the study of adsorption in HSE06+D4 (starting from r2SCAN's structures) gives a Sc3Hf4TaN8(01-12) slab (space group R-3m, #166) an energy change on nitrogen adsorption using the HSE06 hybrid functional with Grimme's D4 dispersion of -0.24 eV.